Au2 P1 Rb1 Se4 (#23) / GAM (remark: doubtful: it includes the strain energy of another functional's geometry) / E_form -0.4 eV per atom
Au1 Cu1 (#51) / BEEF-vdW / mean density of states in a window of roughly ±0.4 eV centred on E_F 0.278 states/eV per atom
CsYMnBr6 (P312), (11-20) surface, 10.5 Å film / r²SCAN+rVV10 / surface energy γ 0.3 J m⁻²
Hf5 Zn3 (#123) / N12 / mean density of states in a window of roughly ±0.2 eV centred on E_F 0.656 states/eV per atom
Br1 I1 Sc1 (#11), Se substituting for Br (Se_Br), 1 out of 8 / r²SCAN+D3(BJ) / substitution energy -0.5 eV
Co2AuSe4 (I41/amd), Cl substituting for Se, 1 in 16 / r²SCAN / mean density of states in a window of roughly ±0.4 eV centred on E_F 0.370 states/eV per atom
Cd1 Se7 Zn6 (#160), neutral vacancy on the Se sublattice (V_Se) (site 4 of 7), 42-site supercell, all Δμ = 0 relative to the elemental phases / LDA (remark: doubtful: it includes the strain energy of another functional's geometry) / formation energy 3.8 eV
Cd3 Mg2 S4 Se1 (112̄0) (#160), 6.2 Å thick film / PBEsol / calculated bandgap energy 2.2 eV
Cl1 Cs1 O2 (100) (#63), 16.2 Å thick film / PBEsol / surface energy γ 0.2 J m⁻²
Al1 B2 (#191) / HISS / calculated bandgap energy 0.0 eV
Ba2HgS3 (Pnma), O substituting for S (site 1 of 3), 1 in 24 / HSE06 / calculated largest gap near E_F 2.181 eV / calculated electronic gap between occupied and empty levels 2.181 eV
Mo3 S2 Se8 W2 (#8), nanosheet, 1 layer thick / rVV10 / conduction band minimum below the vacuum level 4.0 eV
Cu2CdGeSTe3 (Cm), Br substituting for Te (site 1 of 2), 1 in 12 / PBEsol / calculated largest gap near E_F 0.240 eV / calculated electronic gap between occupied and empty levels 0.000 eV
Ag1 Mg4 Rh1 (#123), Li substituting for Ag (Li_Ag), 1 out of 4 / PET-OMat-S (machine-learned potential) / substitution energy 0.3 eV
Heusler TiPd2Al (Fm-3m) / r²SCAN / V/N 15 Å^3/atom
Al1 Ga4 P3 Sb2 (010) (#8), 6.1 Å thick film / PBEsol / conduction band minimum below the vacuum level 5.0 eV